First-principles data

- transition state of the gas-phase silylation Pt(acac)2 + SiHCl3 → Pt(SiCl3)(acac) + Hacac, singlet path, step 1 of 2; Hacac: acetylacetone (enol), acac: acetylacetonate: ωB97X-D3(BJ) Pt–O distance (bond broken in the reaction) 1.98 angstrom, Pt-O Mayer bond order (bond broken by the reaction) 0.93, H–Si distance (bond broken in the reaction) 1.57 angstrom, H-Si Mayer bond order (bond broken by the reaction) 0.77, d(Pt–Si) for the bond formed by the reaction 2.49 angstrom, Mayer bond order of the Pt–Si bond formed in the reaction 0.48